{"compound": "AlV₃Mn₂S₈", "space_group": "R-3m, rhombohedral", "method": "r2SCAN", "calculated band gap [eV]": 0.31}